| formula | case | functional | remark | initial-state O 1s core-level binding energy shift relative to the O average in the defect-free film [eV] | initial-state contribution to the O 1s binding energy shift, referenced to the same atom with no defect present [eV] |
|---|---|---|---|---|---|
| InGaZnO₄ in the amorphous state | O atom (bonded to 3 In; 3.67 Å from the defect) at interstitial H (charge +1; as a hydroxyl; nearest metals In at 2.3 Å, Ga at 2.4 Å, In at 2.5 Å, Ga at 2.6 Å and Ga at 2.9 Å) | DFT (r2SCAN) | not checked against measurements; a learned potential made the glass; without the cell's charged background, about 0.2 eV higher per unit of positive charge; with the core hole its sign may differ | -0.27 | 0.15 |